Computed values

compound  space group  theory  shear modulus [GPa]  Young's modulus [GPa]  Poisson ratio  density [g/cm³]  hydrostatic bulk modulus [GPa]  universal anisotropy index
NdIr3  R-3m  r²SCAN  60.2  165  0.37  16.5  211  2.5